First-principles data

formula & symmetry & case & theory & computed energy gap [eV] \\
\hline
LiTaRuSi & F$\bar{4}$3m & - & PBEsol & 0.51 \\
NbWPd$_{2}$ & Pmmm & - & PBEsol+DMFT & 0.00 \\
Y$_{4}$Te$_{3}$S$_{4}$ & C2/m & strained +2.4% in shear between [100] and [010] & HISS & 2.39 \\
Mg2InSc3Cu6 & Immm & - & HSE06 & 0.00 \\
ZnSiN$_{2}$ & R3m & (10$\bar{1}$0) plane strained biaxially by -1.5% & mTASK & 1.86 \\
LaMgNi$_{2}$Ga$_{2}$ & P$\bar{3}$m1 & under 3 GPa pressure & HSE06 & 0.00 \\
LiPd$_{2}$Au$_{9}$ & P$\bar{3}$m1 & - & HSE06 & 0.00 \\
AlBNP & P3m1 & -0.75% biaxial strain in the (0001) plane & HSE12s & 1.95 \\